Computed values

With ωB97M-V//ωB97X-D3(BJ), we obtain for the gas-phase dissociation As(NMe2)3⁺ → As(NMe2)2 + NMe2⁺ (rearranged) (remark: not checked against measurements) a ΔE_diss(0 K) of 0.93 eV. Calculations on the gas-phase dissociation WCl4(OiPr)2⁺ → WCl4(OiPr) + OiPr⁺ (rearranged) with ωB97M-V//ωB97X-D3(BJ) (remark: not checked against measurements; the ion is at best metastable) yield a ΔE_diss(0 K) of -0.84 eV. Calculations on the gas-phase dissociation LaCp2(SH)⁻ → LaCp2 + SH⁻ with ωB97M-V//ωB97X-D3(BJ) (remark: not checked against measurements) yield a ΔE_diss(0 K) of 2.39 eV. Calculations on the gas-phase dissociation CoCp(py)⁺ → Co(py)⁺ + Cp (py: pyridine) with ωB97M-V//ωB97X-D3(BJ) (remark: not checked against measurements) yield a ΔE_diss(0 K) of 3.53 eV. Calculations on the gas-phase dissociation PH(NEtMe)2⁺ → P(NEtMe)2 + H⁺ with ωB97M-V//ωB97X-D3(BJ) (remark: not checked against measurements) yield a ΔE_diss(0 K) of 9.45 eV. Calculations on the gas-phase dissociation MgCl(NEtMe)⁺ → Mg(NEtMe)⁺ (rearranged) + Cl with ωB97M-V//ωB97X-D3(BJ) (remark: not checked against measurements) yield a ΔE_diss(0 K) of 4.04 eV. With ωB97M-V//ωB97X-D3(BJ), we obtain for the gas-phase dissociation Hf(NMe2)3(OAc)⁺ → Hf(NMe2)2(OAc) + NMe2⁺ (rearranged) (remark: not checked against measurements) a ΔE_diss(0 K) of 3.15 eV. With ωB97M-V//ωB97X-D3(BJ), we obtain for the OAc⁻ + Sc(OAc)2 fragmentation channel of gas-phase Sc(OAc)3⁻ (remark: not checked against measurements; the ion is at best metastable) a ΔE_diss(0 K) of 2.27 eV. Calculations on the gas-phase dissociation TiH(vinyl)3⁻ (rearranged) → Ti(vinyl)3⁻ (rearranged) + H with ωB97M-V//ωB97X-D3(BJ) (remark: not checked against measurements; unsure, as CCSD(T) disagrees; a ground state's spin is unsure) yield a ΔE_diss(0 K) of 2.96 eV. Calculations on the gas-phase dissociation P(NHMe)3⁺ → P(NHMe)2 + NHMe⁺ (rearranged) with ωB97M-V//ωB97X-D3(BJ) (remark: not checked against measurements) yield a ΔE_diss(0 K) of 2.12 eV. With ωB97M-V//ωB97X-D3(BJ), we obtain for the gas-phase dissociation YCp2(SiH3)⁻ → YCp(SiH3) + Cp⁻ (remark: not checked against measurements) a ΔE_diss(0 K) of 3.55 eV. With ωB97M-V//ωB97X-D3(BJ), we obtain for the gas-phase dissociation Cr(CO)4(SMe2)⁺ → Cr(CO)4 + Me2S⁺ (remark: not checked against measurements; far from the other functionals; the double hybrid and the other functionals disagree; a ground state's spin is unsure) a ΔE_diss(0 K) of 3.34 eV. Calculations on the gas-phase dissociation Hf(NMe2)3(NSi2H6)⁻ → Hf(NMe2)3⁻ + NSi2H6 with ωB97M-V//ωB97X-D3(BJ) (remark: not checked against measurements; the ion is at best metastable) yield a ΔE_diss(0 K) of 4.77 eV. Calculations on the gas-phase dissociation Cr(CO)5(OH2)⁺ → Cr(CO)5 + H2O⁺ with ωB97M-V//ωB97X-D3(BJ) (remark: not checked against measurements; far from the other functionals; the double hybrid and the other functionals disagree) yield a ΔE_diss(0 K) of 6.40 eV. With ωB97M-V//ωB97X-D3(BJ), we obtain for the gas-phase dissociation Zr(NH2)2(NMe2)⁺ → Zr(NH2)2 + NMe2⁺ (rearranged) (remark: not checked against measurements; a ground state's spin is unsure; spin-contaminated) a ΔE_diss(0 K) of 4.21 eV.